DFT results

Cu₁₃Zn₃ in P6̄m2 by SOGGA => average DOS within approximately ±0.4 eV of the Fermi level 0.288 states/eV per atom
NiAs-type AlP in P63/mmc, Ir substituting for Al, 6.25% Ir by r2SCAN+SOC => average DOS within approximately ±0.4 eV of the Fermi level 0.112 states/eV per atom
Nb2Fe3Co in R-3m, Mn substituting for Co, 1 in 4 by PBEsol => average DOS within approximately ±0.4 eV of the Fermi level 1.337 states/eV per atom, spin polarization around the Fermi energy -0.96 %, total spin moment m_s of the cell 9.214 Bohr magnetons, largest local magnetic moment (spin contribution) 0.981 Bohr magnetons
Y₅N in R3̄m, O_N defect, 1 in every 4 substituted by r2SCAN => average DOS within approximately ±0.4 eV of the Fermi level 1.066 states/eV per atom